DFT results

At the PBEsol+DMFT level, tetragonal HfMnPt2 [P4/mmm, tetragonal] shows a maximum PM-phase persistent d-shell moment of 2.978 Bohr magnetons and a highest instantaneous on-site magnetic moment of the d electrons of 3.267 Bohr magnetons.